Task: estimate the HSE06@PBE result for monoclinic K2SnBr6.
Answer: theoretical energy gap between occupied and unoccupied states 2.791 eV